[r2SCAN] (Sr, Si)-codoped w-GaN with Sr on 8.33% and Si on 8.33% of cation sites, unstressed, disorder represented by a single Ga₄₀Sr₄Si₄N₄₈ quasirandom cell (remark: not checked against measurements): electromechanical coupling coefficient k_t² = 2.2 %
[r2SCAN] wurtzite-type ZnO with magnesium substituted on 33.3% of the cation sites, (0001)-oriented film at 0% biaxial strain, single Zn₃₂Mg₁₆O₄₈ special quasirandom structure (remark: not checked against measurements): electromechanical coupling coefficient k_t² = 11.8 %
[r2SCAN] Hf-substituted wurtzite Al₀.₇₅Sc₀.₂₅N (cation-site fraction 6.25%) with compensating cation vacancies (cation-site fraction 2.08%), (0001)-oriented film at +2% biaxial strain, single Al₃₂Sc₁₂Hf₃N₄₈ special quasirandom structure (remark: the same calculation in r2SCAN+rVV10 missed its lab check; functionals disagree widely): electromechanical coupling coefficient k_t² = 28.3 %
[LDA] wurtzite-type AlN with scandium substituted on 8.33% of the cation sites, (0001)-oriented film at -2% biaxial strain, single Al₄₄Sc₄N₄₈ special quasirandom structure (remark: the same calculation in r2SCAN+rVV10 missed its lab check): electromechanical coupling coefficient k_t² = 5.9 %
[HSE06] wurtzite GaN with Be on 12.5% of the cation sites and Hf on 12.5% of the cation sites, stress-free, one quasi-random Ga36Be6Hf6N48 cell (remark: not checked against measurements): electromechanical coupling coefficient k_t² = 8.5 %
[r2SCAN+rVV10] w-Ga₀.₇₅Sc₀.₂₅N with 6.25% O on the anion sublattice and 2.08% compensating vacancies on the cation sublattice, unstressed, disorder represented by a single Ga₃₅Sc₁₂N₄₅O₃ quasirandom cell (remark: not checked against measurements): electromechanical coupling coefficient k_t² = 7.6 %
[LDA] w-AlN with 12.5% of the cation sites occupied by Mg and 12.5% by Zr (dopants in fully substituted c-axis columns), Al₃₆Mg₆Zr₆N₄₈ supercell, zero stress (remark: the same calculation in r2SCAN+rVV10 missed its lab check): electromechanical coupling coefficient k_t² = 13.1 %
[PBEsol] w-GaN with 6.25% O on the anion sublattice and 2.08% compensating vacancies on the cation sublattice, Ga₄₇N₄₅O₃ supercell, zero stress (remark: not checked against measurements): electromechanical coupling coefficient k_t² = 1.4 %